{"compound": "free-standing (101) slab of monoclinic (P21/c) ZrO2 with 8 cation layers", "system": "with 2 H2O taken up on each face per 42 Å² cell", "method": "PBEsol on r2SCAN+rVV10 geometries", "remark": "not checked against measurements", "energy with respect to the bulk monoclinic (P21/c) phase and isolated H2O at 0 K [meV per cation]": 90.1}
{"compound": "free-standing (100) slab of antipolar orthorhombic (Pbca) Hf0.5Zr0.5O2 with 6 cation layers", "system": "indexed on a 10.0 × 5.2 × 5.1 Å cell, Hf and Zr in alternate planes, with 3 H2O taken up on each face per 27 Å² cell", "method": "HSE06 on r2SCAN+rVV10 geometries", "remark": "not checked against measurements", "energy with respect to the bulk monoclinic (P21/c) phase and isolated H2O at 0 K [meV per cation]": -31.4}